Relaxed structures from a DFT study of Cu on Al's site at the As core of the 90° Shockley partial in AlAs (F-43m)

They can include metastable forms and reference structures, such as a clean host or a free molecule. Learned potentials proposed many of the starting structures, and made any amorphous part.

The defect in the dipole's cell (Al287As288Cu, charge -1, net moment 1 μB), relaxed in r2SCAN:
576
Lattice="19.6482 -19.728 0.0167 22.0094 19.728 -0.0284 0 0 16.0645" pbc="T T T"
Al 22.727 -16.023 0.015
As 15.682 -13.561 0.011
As 22.632 -13.562 0.008
Al 18.003 -12.739 0.009
As 10.99 -10.265 0.02
As 17.978 -10.272 0.005
Al 20.3 -9.452 0.004
As 20.34 -6.988 0.002
As 27.233 -6.996 0.002
Al 22.66 -6.158 0.001
Al 29.543 -6.192 0.024
Al 8.609 -6.132 0.017
As 36.271 -3.793 -0.003
As 8.516 -3.673 0.019
As 29.618 -3.742 0.027
Al 3.811 -2.866 0.012
Al 18.213 -2.872 -0.003
Al 1.1 0.415 0.017
Al 7.926 0.405 0.045
As 35.472 2.834 0.02
As 21.203 2.874 -0.006
Al 23.541 3.707 -0.004
Al 37.785 3.699 -0.015
Al 16.696 3.765 -0.001
As 30.654 6.116 0.031
As 16.759 6.203 0.007
As 23.643 6.168 -0.001
Al 19.058 7.006 0.001
Al 25.98 6.979 0.008
Al 32.987 6.966 0.008
As 12.155 9.431 -0.008
As 26.004 9.447 0
As 19.07 9.456 0.006
Al 14.456 10.235 0.031
Al 21.371 10.284 -0.003
Al 28.332 10.272 0.012
As 21.324 12.743 -0.007
As 28.299 12.742 -0.006
Al 16.715 13.494 -0.002
Al 23.631 13.566 -0.011
As 23.512 16.025 -0.023
Al 18.874 16.834 -0.022
As 3.441 -0.418 0.077
Al 30.688 3.617 0.149
As 14.424 12.675 0.08
Al 31.927 -2.916 0.235
Al 13.976 0.621 0.251
As 32.384 -0.529 0.846
Al 11.65 0.613 1.354
As 34.766 -0.612 1.738
As 12.259 -3.58 1.857
As 28.923 -0.495 1.945
Al 24.39 0.417 1.939
As 10.97 2.937 1.922
As 16.976 -16.847 2.014
Al 19.284 -16.02 2.02
As 19.173 -13.561 2.016
As 26.066 -13.524 1.992
Al 14.476 -12.76 2.018
Al 21.482 -12.739 2.015
As 14.481 -10.274 2.013
As 21.45 -10.28 2.011
As 28.338 -10.269 1.997
Al 30.652 -9.505 2.01
Al 9.829 -9.408 2.034
Al 16.814 -9.45 2.015
Al 23.755 -9.447 2.011
As 30.642 -7.078 2.017
As 16.859 -6.978 2.017
As 23.785 -6.994 2.007
As 9.842 -6.91 2.021
Al 19.196 -6.162 2.012
Al 26.096 -6.18 2.005
Al 12.191 -6.069 1.952
As 5.032 -3.673 2.027
As 19.332 -3.699 2.015
As 26.189 -3.731 1.997
Al 35.128 -3.023 2.017
Al 21.676 -2.86 2.003
Al 28.486 -2.886 2.006
Al 14.701 -2.821 1.98
As 15.279 -0.426 2.049
As 22.026 -0.411 1.984
Al 17.553 0.411 2.023
Al 39.315 0.426 1.976
As 4.226 2.869 2.001
As 17.774 2.871 2.004
As 24.706 2.871 1.992
Al 34.131 3.588 2.02
Al 20.082 3.705 2.006
Al 27.091 3.66 2.005
Al 6.485 3.758 1.964
Al 13.234 3.806 1.966
As 27.152 6.141 2.009
As 34.163 6.096 2
As 13.298 6.237 2.004
As 20.184 6.164 2.008
Al 8.71 7.024 1.956
Al 15.607 6.998 2.012
Al 22.498 6.997 2.008
As 15.613 9.437 2.031
As 29.517 9.444 2.02
As 22.526 9.46 2.007
Al 17.91 10.26 2.014
Al 24.845 10.285 2.007
As 17.866 12.71 2.016
As 24.812 12.752 2
Al 20.155 13.552 2.002
Al 27.132 13.589 2.004
As 20.036 16.009 1.988
Al 22.322 16.85 1.985
As 21.997 19.305 1.993
Al 32.925 -6.261 2.125
Al 7.355 -2.797 2.059
Al 4.645 0.424 2.06
As 31.808 2.716 2.127
Al 29.504 6.948 2.052
As 7.028 -0.347 2.186
As 32.867 -3.837 2.273
Cu 31.054 0.427 2.556
As 11.801 -0.394 3.665
Al 11.196 -2.769 3.922
As 38.11 -0.42 3.927
Al 27.758 0.382 3.86
Al 35.706 0.404 3.852
Al 9.855 3.802 3.938
As 20.446 -16.853 4.026
Al 22.744 -16.025 4.03
As 15.677 -13.571 4.02
As 22.631 -13.569 4.023
Al 17.999 -12.746 4.022
Al 24.926 -12.738 4.015
As 10.991 -10.279 4.034
As 17.98 -10.281 4.019
As 24.886 -10.289 4.016
Al 20.3 -9.458 4.018
Al 27.188 -9.483 4.008
Al 13.314 -9.411 4.012
As 20.343 -6.996 4.016
As 27.187 -7.05 4.014
As 13.339 -6.916 3.991
Al 29.501 -6.309 4.022
Al 22.661 -6.161 4.013
Al 15.698 -6.132 4.022
Al 8.684 -6.017 4.032
As 29.48 -3.902 3.999
As 36.277 -3.769 4.043
As 15.804 -3.662 4.028
As 22.787 -3.703 4.01
As 8.716 -3.496 4.035
Al 3.795 -2.873 4.026
Al 18.19 -2.859 4.019
Al 25.111 -2.871 4.001
As 3.466 -0.418 4.035
As 25.419 -0.424 3.979
Al 1.133 0.421 4.008
Al 14.089 0.402 4.002
Al 20.93 0.419 4.023
As 28.237 2.822 4.026
As 14.328 2.869 3.957
As 21.213 2.874 4.012
As 35.444 2.856 3.992
As 7.564 3.011 3.998
Al 16.628 3.695 3.997
Al 23.553 3.702 4.001
Al 37.775 3.689 3.985
As 9.857 6.241 3.958
As 16.725 6.151 4.016
As 23.656 6.17 4.01
Al 32.983 6.948 4.009
Al 12.154 7.031 4.002
Al 19.032 6.976 4.012
Al 25.992 6.991 4.011
As 19.056 9.431 4.017
As 12.15 9.461 4.016
As 26.027 9.469 4.012
Al 14.464 10.224 4.043
Al 21.36 10.27 4.014
Al 28.359 10.313 4.019
As 21.317 12.73 4.009
As 28.362 12.805 4.007
Al 16.716 13.51 4.031
Al 23.623 13.558 4.005
As 23.501 16.017 3.994
Al 18.87 16.858 3.985
As 18.583 -0.416 4.068
Al 30.673 3.566 4.08
As 30.652 6.084 4.078
As 14.443 12.653 4.084
Al 31.673 -2.959 4.279
Al 8.048 0.614 4.273
As 31.155 -0.566 4.757
Al 10.385 0.63 5.35
As 28.874 -0.616 5.799
As 34.794 -0.478 5.919
Al 39.296 0.417 5.934
As 10.973 2.956 5.926
Al 13.251 3.751 5.948
As 16.958 -16.854 6.023
Al 19.274 -16.029 6.031
As 19.166 -13.568 6.032
As 26.066 -13.521 6.039
Al 14.505 -12.735 6.027
Al 21.477 -12.746 6.031
As 14.49 -10.259 6.017
As 21.444 -10.286 6.029
As 28.339 -10.27 6.018
Al 23.75 -9.456 6.021
Al 30.648 -9.489 6.042
Al 9.829 -9.414 6.04
Al 16.823 -9.448 6.025
As 30.641 -7.058 6.05
As 16.867 -6.982 6.019
As 23.774 -7.005 6.024
As 9.841 -6.915 6.037
Al 19.203 -6.165 6.023
Al 26.085 -6.206 6.023
Al 12.188 -6.079 6.018
As 26.156 -3.762 6.022
As 5.014 -3.7 6.025
As 19.339 -3.706 6.018
As 12.248 -3.586 6.015
Al 28.467 -3.02 6.001
Al 21.682 -2.867 6.019
Al 35.111 -2.937 6.03
Al 7.328 -2.818 6.027
As 22.034 -0.42 6.028
Al 24.365 0.431 5.997
As 4.226 2.875 6.029
As 17.738 2.867 6.015
As 24.689 2.882 6.018
Al 20.067 3.695 6.014
Al 27.058 3.687 5.998
Al 34.266 3.673 6.039
Al 6.491 3.762 6.029
As 34.194 6.149 6.019
As 13.292 6.193 5.997
As 20.174 6.156 6.02
As 27.139 6.159 6.027
Al 8.715 7.018 5.978
Al 15.597 6.983 6.022
Al 22.493 6.986 6.016
As 15.609 9.425 6.049
As 22.521 9.45 6.019
As 29.511 9.459 6.034
Al 17.91 10.243 6.026
Al 24.842 10.273 6.018
As 17.875 12.69 6.026
As 24.804 12.738 6.012
Al 20.157 13.555 6.014
Al 27.124 13.569 6.009
As 20.037 16.016 5.996
Al 22.325 16.856 6
As 22.009 19.315 5.978
Al 32.942 -6.283 6.107
Al 14.66 -2.828 6.055
As 6.8 -0.409 6.133
As 15.001 -0.372 6.138
Al 4.507 0.417 6.08
Al 17.401 0.421 6.056
Al 29.487 6.971 6.05
As 32.896 -3.855 6.181
As 31.945 2.817 6.161
Al 32.543 0.41 6.469
As 10.356 -0.385 7.692
Al 10.863 -2.81 7.943
Al 27.945 0.402 7.899
Al 35.947 0.388 7.879
Al 9.879 3.79 7.937
As 20.438 -16.854 8.041
Al 22.733 -16.022 8.046
As 15.678 -13.563 8.04
As 22.634 -13.561 8.04
Al 18.002 -12.74 8.042
Al 24.92 -12.695 8.032
As 17.977 -10.273 8.038
As 24.899 -10.248 8.032
Al 20.3 -9.453 8.037
Al 13.321 -9.442 8.03
Al 27.209 -9.447 8.025
As 13.365 -6.963 8.008
As 20.341 -6.99 8.036
As 27.231 -6.997 8.033
Al 15.715 -6.161 8.03
Al 22.662 -6.16 8.033
Al 8.618 -6.125 8.047
As 36.271 -3.794 8.021
As 8.533 -3.657 8.048
As 15.848 -3.698 8.027
As 22.792 -3.698 8.032
As 29.606 -3.745 8.048
Al 3.816 -2.864 8.043
Al 18.213 -2.878 8.03
Al 25.119 -2.862 8.022
As 18.566 -0.431 8.025
As 25.548 -0.417 7.962
As 38.262 -0.435 7.974
Al 1.105 0.417 8.045
Al 20.898 0.421 8.014
As 35.474 2.827 8.038
As 7.636 2.89 8.017
As 21.196 2.873 8.025
As 28.245 2.85 8.002
As 14.353 3.03 8.012
Al 16.679 3.748 8.026
Al 23.538 3.708 8.021
Al 37.793 3.699 8.017
As 9.857 6.224 7.984
As 16.742 6.189 8.035
As 23.64 6.169 8.03
Al 12.162 6.997 8.008
Al 19.048 6.996 8.03
Al 25.977 6.981 8.033
Al 32.988 6.955 8.029
As 12.157 9.43 8.021
As 19.064 9.448 8.037
As 26.005 9.45 8.032
Al 21.368 10.279 8.027
Al 28.333 10.276 8.042
As 21.324 12.739 8.023
As 28.306 12.749 8.026
Al 16.717 13.49 8.028
Al 23.632 13.565 8.02
As 23.516 16.025 8.008
Al 18.877 16.83 8.008
As 10.988 -10.275 8.053
Al 29.543 -6.204 8.053
As 3.45 -0.416 8.107
Al 7.992 0.431 8.087
Al 30.646 3.617 8.112
As 30.651 6.108 8.066
Al 14.46 10.227 8.059
As 14.428 12.667 8.104
Al 14.077 0.633 8.192
Al 31.926 -3.009 8.251
As 32.485 -0.609 8.78
Al 11.522 0.641 9.565
As 34.786 -0.617 9.794
As 12.251 -3.599 9.902
As 16.979 -16.846 10.044
Al 19.289 -16.018 10.05
As 19.174 -13.559 10.047
As 26.066 -13.519 10.024
Al 21.483 -12.737 10.046
As 14.474 -10.286 10.046
As 21.452 -10.277 10.043
As 28.338 -10.27 10.03
Al 16.81 -9.457 10.048
Al 30.654 -9.513 10.042
Al 23.759 -9.445 10.043
As 30.644 -7.085 10.048
As 23.791 -6.99 10.04
Al 19.195 -6.166 10.045
Al 26.103 -6.178 10.038
Al 12.188 -6.089 9.988
As 19.329 -3.702 10.049
As 26.199 -3.72 10.032
Al 14.681 -2.851 10.012
Al 21.674 -2.863 10.035
Al 28.512 -2.929 10.05
As 28.847 -0.472 9.976
As 22.012 -0.412 10.019
Al 17.505 0.42 10.041
Al 24.372 0.425 9.968
Al 39.318 0.427 10
As 4.233 2.871 10.033
As 17.755 2.873 10.036
As 24.697 2.876 10.024
As 10.963 2.98 9.966
Al 20.073 3.704 10.035
Al 27.075 3.669 10.033
Al 6.489 3.765 10.003
Al 13.241 3.818 10.035
As 27.144 6.144 10.041
As 34.147 6.074 10.034
As 13.295 6.243 10.039
As 20.177 6.163 10.039
Al 8.711 7.022 9.992
Al 15.609 6.994 10.048
Al 22.493 6.996 10.038
As 22.523 9.459 10.038
Al 17.91 10.256 10.046
Al 24.844 10.285 10.039
As 17.867 12.707 10.047
As 24.814 12.753 10.032
Al 20.156 13.548 10.033
Al 27.134 13.593 10.036
As 20.037 16.006 10.018
Al 22.323 16.848 10.015
As 21.995 19.303 10.015
Al 14.473 -12.774 10.051
Al 9.827 -9.415 10.065
As 16.855 -6.983 10.051
As 9.837 -6.915 10.055
As 5.038 -3.668 10.059
Al 35.147 -3.048 10.053
Al 7.362 -2.792 10.09
As 15.183 -0.423 10.088
Al 4.659 0.427 10.084
Al 34.193 3.569 10.051
Al 29.493 6.949 10.079
As 15.613 9.433 10.064
As 29.514 9.442 10.052
Al 32.935 -6.297 10.156
As 7.055 -0.337 10.207
As 31.762 2.777 10.183
As 32.886 -3.868 10.296
Al 31.086 0.398 10.519
As 11.813 -0.414 11.777
Al 27.715 0.406 11.944
Al 35.736 0.408 11.93
Al 24.926 -12.737 12.05
As 24.886 -10.287 12.048
Al 27.189 -9.486 12.042
Al 13.314 -9.416 12.048
As 27.187 -7.05 12.048
As 20.345 -6.996 12.048
As 13.337 -6.921 12.028
Al 22.663 -6.161 12.046
As 29.492 -3.914 12.045
As 22.789 -3.703 12.041
Al 18.182 -2.86 12.05
Al 25.113 -2.876 12.04
Al 11.183 -2.8 11.97
As 3.457 -0.419 12.045
As 25.4 -0.421 12.009
As 38.125 -0.424 11.955
Al 1.13 0.421 12.027
Al 20.897 0.422 12.045
As 14.33 2.879 12.013
As 21.205 2.874 12.04
As 35.452 2.853 12.041
As 7.56 3.017 12.037
Al 16.634 3.699 12.047
Al 23.547 3.705 12.036
Al 37.789 3.691 12.019
Al 9.85 3.806 12.02
As 9.857 6.242 11.996
As 23.65 6.172 12.042
Al 12.155 7.028 12.047
Al 19.032 6.976 12.049
Al 25.987 6.99 12.048
As 26.024 9.468 12.044
Al 21.359 10.269 12.047
As 21.317 12.729 12.041
As 28.358 12.805 12.039
Al 23.623 13.557 12.037
As 23.501 16.016 12.025
Al 18.877 16.85 12.019
As 20.447 -16.853 12.055
Al 22.743 -16.023 12.061
As 15.677 -13.571 12.055
As 22.631 -13.567 12.054
Al 18.001 -12.746 12.054
As 10.99 -10.283 12.066
As 17.98 -10.281 12.052
Al 20.301 -9.458 12.051
Al 29.505 -6.328 12.058
Al 15.695 -6.131 12.055
Al 8.681 -6.021 12.068
As 36.282 -3.773 12.084
As 15.795 -3.656 12.063
As 8.706 -3.499 12.074
Al 3.794 -2.873 12.057
As 18.535 -0.411 12.089
Al 14.092 0.42 12.107
As 28.219 2.835 12.068
As 30.648 6.101 12.112
As 16.725 6.153 12.055
Al 32.99 6.946 12.053
As 19.056 9.431 12.05
As 12.151 9.458 12.05
Al 14.467 10.216 12.08
Al 28.355 10.314 12.052
As 14.447 12.646 12.124
Al 16.721 13.503 12.065
Al 30.639 3.61 12.197
Al 31.706 -3.036 12.309
Al 8.039 0.619 12.315
As 31.196 -0.619 12.847
Al 10.35 0.617 13.442
As 28.881 -0.614 13.83
As 16.867 -6.98 14.05
As 19.336 -3.704 14.046
Al 21.677 -2.866 14.049
As 34.804 -0.482 13.964
As 22.018 -0.417 14.043
Al 24.349 0.435 14.035
Al 39.308 0.419 13.97
As 10.985 2.943 13.982
Al 13.268 3.745 14.03
Al 20.07 3.695 14.049
As 13.293 6.19 14.038
Al 8.712 7.018 14.018
As 24.801 12.736 14.044
Al 20.158 13.555 14.048
Al 27.12 13.567 14.043
As 20.038 16.016 14.031
Al 22.326 16.856 14.031
As 22.017 19.315 14.005
As 16.96 -16.854 14.057
Al 19.275 -16.029 14.062
As 19.167 -13.567 14.064
As 26.062 -13.521 14.072
Al 14.506 -12.736 14.065
Al 21.478 -12.745 14.064
As 14.491 -10.259 14.052
As 21.445 -10.285 14.061
As 28.339 -10.27 14.051
Al 23.751 -9.455 14.055
Al 30.648 -9.492 14.077
Al 9.829 -9.412 14.074
Al 16.823 -9.446 14.058
As 30.642 -7.061 14.087
As 23.777 -7.003 14.057
As 9.839 -6.914 14.071
Al 32.942 -6.282 14.144
Al 19.203 -6.163 14.053
Al 26.089 -6.205 14.059
Al 12.187 -6.074 14.056
As 26.162 -3.758 14.056
As 5.006 -3.704 14.057
As 12.247 -3.58 14.06
Al 28.48 -3.033 14.054
Al 35.114 -2.939 14.074
Al 7.316 -2.813 14.068
Al 14.66 -2.802 14.094
As 6.749 -0.411 14.141
Al 4.473 0.414 14.099
Al 17.381 0.421 14.105
As 4.215 2.875 14.06
As 17.75 2.866 14.053
As 24.685 2.884 14.05
Al 27.056 3.685 14.071
Al 34.265 3.673 14.091
Al 6.482 3.76 14.071
As 34.194 6.149 14.06
As 20.177 6.157 14.054
As 27.138 6.158 14.061
Al 15.598 6.983 14.066
Al 22.494 6.986 14.052
Al 29.483 6.978 14.1
As 15.609 9.426 14.087
As 22.521 9.45 14.053
As 29.509 9.463 14.064
Al 17.911 10.244 14.061
Al 24.841 10.272 14.052
As 17.876 12.69 14.062
As 32.899 -3.854 14.242
As 14.997 -0.354 14.226
As 31.942 2.811 14.211
Al 32.58 0.411 14.603
As 10.216 -0.41 15.722
Al 35.955 0.393 15.932
As 13.368 -6.956 16.041
Al 10.833 -2.793 15.972
As 25.549 -0.419 15.978
As 38.273 -0.431 16.004
Al 20.908 0.422 16.045
Al 27.962 0.392 16.014
As 28.27 2.845 16.045
As 7.628 2.879 16.047
Al 9.878 3.777 15.992
As 9.854 6.217 16.017
Al 12.159 6.997 16.046
As 20.432 -16.856 16.075
Al 24.919 -12.696 16.066
As 24.898 -10.249 16.065
Al 13.323 -9.434 16.064
Al 27.208 -9.444 16.058
Al 15.717 -6.153 16.062
As 15.851 -3.694 16.056
As 22.788 -3.696 16.059
Al 25.116 -2.86 16.059
As 18.586 -0.429 16.052
As 14.411 3.018 16.051
